DFT results

Compound  Symmetry  System  Theory  Remark  Result
isolated ruthenium atom on a free-standing hexagonal BN monolayer with a quadruple vacancy, formed by removing one B atom and the three atoms bonded to it  -  -  RPBE on r²SCAN+rVV10 geometries  the same calculation in r2SCAN+rVV10 missed its lab check  −ΔE_ads at the most stable site, relative to the free atom 3.34 eV; energy of the lowest-energy site referenced to the adatom on the pristine sheet -3.00 eV
one Ni atom on a free-standing 1H-MoS2 sheet with a MoS3 vacancy complex cut from the top side, three S neighbours of the missing Mo being absent  -  -  HSE06+rVV10 on r²SCAN+rVV10 geometries  the same calculation in r2SCAN+rVV10 missed its lab check  −ΔE_ads at the most stable site, relative to the free atom 4.54 eV; energy of the lowest-energy site referenced to the adatom on the pristine sheet -2.24 eV
cobalt metal (Co)  Fm-3m  interstitial O-O pair, 108-site supercell, 2.46 Å apart, sharing 2 host neighbours, each O beside 6 Co, parallel moments  RPBE on rescaled r²SCAN geometries  not checked against measurements  E_bind (> 0 attractive, < 0 repulsive) 0.219 eV
single Cu atom on freestanding 1H-phase WSe2 monolayer with two Se vacancies on opposite faces at nearest sites  -  -  r²SCAN+rVV10  this method missed its lab check  −ΔE_ads at the most stable site, relative to the free atom 2.94 eV; transition-state energy for penetration relative to the free atom -0.59 eV; lowest-energy-site energy with respect to bulk copper 1.20 eV; energy change on moving one Cu atom from the bulk to the transition state for crossing the sheet 3.55 eV; energy of the lowest-energy site referenced to the adatom on the pristine sheet -1.61 eV; energy at the through-sheet saddle point with respect to an adatom on the defect-free sheet 0.74 eV
one Ir atom on free-standing monolayer 1H-WS2 with a vacancy of one W and all its six S neighbours  -  -  r²SCAN+rVV10  this method missed its lab check; the empty opening is metastable  −ΔE_ads at the most stable site, relative to the free atom 8.94 eV; lowest-energy-site energy with respect to bulk iridium -1.35 eV; energy of the lowest-energy site referenced to the adatom on the pristine sheet -6.13 eV
single tin adatom on an unsupported perfect monolayer of h-BN  -  -  RPBE on r²SCAN+rVV10 geometries  the same calculation in r2SCAN+rVV10 missed its lab check  −ΔE_ads at the most stable site, relative to the free atom 0.04 eV; transition-state energy for penetration relative to the free atom 8.09 eV
Cu  Fm-3m  In-Pt pair (In on Cu's site and Pt on Cu's site), 108-site supercell, 4.41 Å apart, on lattice sites 4.37 Å apart, sharing 2 host neighbours  r2SCAN  this method missed its lab check on indium's pairs in Cu and Ag  E_bind (> 0 attractive, < 0 repulsive) 0.012 eV
W single atom on defective free-standing 1H-MoS2 monolayer with one missing Mo atom  -  -  RPBE on r²SCAN+rVV10 geometries  the same calculation in r2SCAN+rVV10 missed its lab check  −ΔE_ads at the most stable site, relative to the free atom 14.47 eV; energy of the lowest-energy site referenced to the adatom on the pristine sheet -13.16 eV